{"compound": "GaLa3Se6 (111)", "space_group": "Cmc21, no. 36", "method": "r²SCAN", "surface energy γ [J m⁻²]": 0.55}
{"compound": "HP8Zr24 (010)", "space_group": "P2, no. 3", "method": "r²SCAN+rVV10", "surface energy γ [J m⁻²]": 2.15}
{"compound": "MgNd2Ni2 (221)", "space_group": "P4/mbm, no. 127", "system": "spin-restricted", "method": "r²SCAN", "surface energy γ [J m⁻²]": 1.12}
{"compound": "Pd2Sb", "space_group": "Cmc21", "system": "(111) surface", "method": "r²SCAN", "surface energy γ [J m⁻²]": 0.91}
{"compound": "LaMg8Al4", "space_group": "I4/mmm", "system": "(112) surface", "method": "r²SCAN", "surface energy γ [J m⁻²]": 0.84}
{"compound": "MgO4Ti2 (11-20)", "space_group": "R3m, no. 160", "method": "r²SCAN", "surface energy γ [J m⁻²]": 1.58}
{"compound": "BaTi4O9", "space_group": "Pmmn", "system": "(001) surface", "method": "r²SCAN+U", "surface energy γ [J m⁻²]": 0.63}
{"compound": "Ga2Pd5Y (100)", "space_group": "I4/mmm, no. 139", "method": "r²SCAN", "surface energy γ [J m⁻²]": 1.41}